DFT results

r2SCAN+SOC gives a neutral vacant Cu site in CuRuSrO5 (C2/c, no. 15) (calculated in a cell of 32 atoms) a DOS near EF (about ±0.4 eV) of 0.586 states/eV per atom.
HSE03 gives IrCo7 (Fm-3m) a DOS near EF (about ±0.4 eV) of 0.279 states/eV per atom, a spin polarization ratio near the Fermi energy of -42.80 % and a highest spin magnetic moment among all atomic sites of 2.084 Bohr magnetons.